Calculated properties

We ran collision-limit rate theory on PW6B95-D3(BJ)//ωB97X-D3(BJ) on the ligand redistribution TiH₂Br₂(g) + SiH₄(g) → TiH₃Br(g) + SiH₃Br(g) (remark: not checked against measurements; no saddle was found, and the real rate may be far lower; the pair may lose H2 instead) and found that its log10 of an upper limit on the rate constant (cm³ molecule⁻¹ s⁻¹) at 100 °C in the high-pressure limit is -26.7, its log10 of an upper limit on the rate constant (cm³ molecule⁻¹ s⁻¹) at 200 °C in the high-pressure limit is -22.8, its log10 of an upper limit on the rate constant (cm³ molecule⁻¹ s⁻¹) at 300 °C in the high-pressure limit is -20.3 and its log10 of an upper limit on the rate constant (cm³ molecule⁻¹ s⁻¹) at 400 °C in the high-pressure limit is -18.5.